First-principles data

rev-vdW-DF2 gives SiH3(NiPr2) adsorbed on bare Ta(110) (coverage 0.81 per nm², intact) (remark: at best metastable, as a reacted form is lower in r2SCAN+rVV10) a shortest Si_ads–Ta_surf bond distance of 2.63 Å.
rev-vdW-DF2 gives SiH2F2 adspecies on the Si termination of TaSi2(10-12) a smallest bond length between Si of the adsorbate and Ta of the surface of 2.67 Å, a minimum Si(ads)-Si(surf) bond distance of 2.69 Å, a smallest bond length between H of the adsorbate and Ta of the surface of 1.89 Å, a F–Si bond distance in the adsorbate of 1.62 Å and a longest intra-adsorbate Si-H bond length of 1.69 Å.